With optB88-vdW//r²SCAN+rVV10, we obtain for the reaction MoF6 → MoF5* + F* at a full inhibitor layer of (dimethylamino)trimethylsilane (bound by SiMe3(NMe2) + H* → SiC3H9* + C2H7N; 2.8 per nm²), less one molecule per cell, on amorphous SiO2 surface bearing 4.1 OH groups per nm² (A = 1.45 nm² per cell) (remark: not checked against measurements; an unconfirmed saddle; one patch of a glass that a learned potential made; the slab has a lower form) an apparent activation energy relative to the separated reactants of 0.19 eV and an activation energy from the adsorbed state of 0.71 eV.